Within HSE06 on r²SCAN+rVV10 geometries, few-layer WSe<sub>2</sub> (N = 6, stacking order AbA BcB AbA BcB AbA BcB) (sites lettered from the bottom, anions in capitals) (remark: not checked against measurements) is found to have a VBM weight on layer 6 from the bottom of 3 %, a conduction band edge E<sub>c</sub> at 0.56 of the Γ–K distance from the zone center, relative to the vacuum level on the upper side of -3.630 eV, a share of the CBM partial charge density in layer 1 from the bottom of 6 %, a share of the CBM partial charge density in layer 2 from the bottom of 15 %, a share of the CBM partial charge density in layer 3 from the bottom of 29 % and a share of the CBM partial charge density in layer 4 from the bottom of 24 %.

Within HSE06 on r²SCAN+rVV10 geometries, an 8-layer stack of WS2 in AbA BcB CaC AbA BcB CaC AbA BcB stacking (sites lettered from the bottom, anions in capitals) (remark: not checked against measurements) is found to have a VBM weight on layer 6 from the bottom of 32 %, a VBM weight on layer 7 from the bottom of 38 %, a VBM weight on layer 8 from the bottom of 12 %, a vacuum-aligned CBM at K (top-side vacuum reference) of -4.145 eV, a share of the CBM partial charge density in layer 1 from the bottom of 100 % and a share of the CBM partial charge density in layer 2 from the bottom of 0.00 %.

Within r²SCAN+rVV10, 6-layer MoS<sub>2</sub> with AbA BcB CaC AbA BcB CaC stacking (sites lettered from the bottom, anions in capitals) (remark: not checked against measurements) is found to have a VBM weight on layer 6 from the bottom of 15 %, a vacuum-aligned CBM at K (top-side vacuum reference) of -4.662 eV, a share of the CBM partial charge density in layer 1 from the bottom of 100 %, a share of the CBM partial charge density in layer 2 from the bottom of 0.00 %, a share of the CBM partial charge density in layer 3 from the bottom of 0.00 % and a share of the CBM partial charge density in layer 4 from the bottom of 0.00 %.

Within HSE06 on r²SCAN+rVV10 geometries, a 6-layer stack of H-MoTe2 in AbA BcB CaC AbA BcB CaC stacking (sites lettered from the bottom, anions in capitals) (remark: not checked against measurements) is found to have a VBM weight on layer 6 from the bottom of 99 %, a conduction band edge E<sub>c</sub> at 0.60 of the Γ–K distance from the zone center, relative to the vacuum level on the upper side of -3.983 eV, a share of the CBM partial charge density in layer 1 from the bottom of 27 %, a share of the CBM partial charge density in layer 2 from the bottom of 40 %, a share of the CBM partial charge density in layer 3 from the bottom of 23 % and a share of the CBM partial charge density in layer 4 from the bottom of 8 %.